Computed values

| Compound | Space group | Case | Theory | Remark | Result |
|---|---|---|---|---|---|
| Ca2CdI6 | C2/m | sheet, 1 layer | r2SCAN+D3(BJ)-ATM | - | ionisation energy 6.91 eV |
| GaPdY2 | No. 225 | - | LDA | - | lowest zone-centre optic mode frequency (negative when imaginary) 40.10 cm⁻¹ |
| Ag2CuSbSe4 | I-42m | Li substituting for Ag, 1 in 8 | AM05 | doubtful: it includes the strain energy of another functional's geometry | substitution energy E_sub -1.74 eV |
| ScZn2Ga2 | I4/mmm | (100) surface, 3.9 Å film | PBEsol | - | surface energy per unit area 1.26 J m⁻² |
| BiMoF6 | No. 148 | (10-10) facet, thickness t = 4.9 Å | WC | - | magnetic moment 0.38 μB/atom |
| CaC6 | No. 166 | Ca-site La (La_Ca), substituted fraction x = 1/8 | vdW-DF2 | - | average DOS within approximately ±0.4 eV of the Fermi level 0.214 states/eV per atom |
| PtSnVS6 | No. 8 | - | N12 | doubtful: it includes the strain energy of another functional's geometry | ΔEf -0.33 eV per atom |
| Mg3Ba | No. 194 | (10-11) facet, thickness t = 8.2 Å | r2SCAN | - | workfunction 2.90 eV |
| Al7Rh2Ru5 | No. 10 | Rh-site Fe (Fe_Rh), substituted fraction x = 1/4 | r2SCAN+rVV10 | - | average DOS within approximately ±0.4 eV of the Fermi level 0.492 states/eV per atom; spin polarisation of the electronic states near the Fermi level -5.22 %; M_tot per cell 3.612 μB; largest atomic spin magnetic moment 3.031 μB |
| ZnLiRbSe2 | No. 119 | - | PBEsol | - | elastic stiffness coefficient c44 13.91 GPa; VRH Poisson's ratio 0.241; longitudinal sound velocity vl (polycrystalline) 3.448 km/s; transverse wave speed cT in a polycrystalline solid 2.013 km/s; Debye temperature from elastic wave velocities 231.6 K |
| BiGaPt2Zr2 | No. 122 | (110) facet, thickness t = 6.7 Å | HSEsol+SOC | - | calculated band gap 0.00 eV |
| TaSnSSe3 | Pm | sheet, 4 layers | rVV10 | doubtful | workfunction 5.43 eV |